Calculated properties

Task: estimate the r2SCAN+rVV10 result for an unsupported (001) nanosheet comprising 3 cationic layers of orthorhombic Pca21-ZrO₂ (P along [001], double-sided H₂O adsorption (2 per face) with 1 H⁺ removed at P+ and re-adsorbed at P−, all per 27 Å² cell) (remark: not checked against measurements).
Answer: relative change in interlayer spacing from the bulk value for cation layers 1 and 2 (layer 1 at the positive face of the polarisation) 0.1 % and relative change in interlayer spacing from the bulk value for cation layers 2 and 3 (layer 1 at the positive face of the polarisation) -0.8 %

Task: estimate the r2SCAN+rVV10 result for a freestanding (211)-oriented antipolar Pbca HfO₂ thin film with a thickness of 2 cation layers (bare slab, Miller indices for a 10.0 × 5.2 × 5.0 Å cell) (remark: this method missed its lab check).
Answer: expansion (+) or contraction (−) of the 1–2 cation layer spacing relative to bulk (numbering starts at the outermost layer, both faces averaged) 0.5 %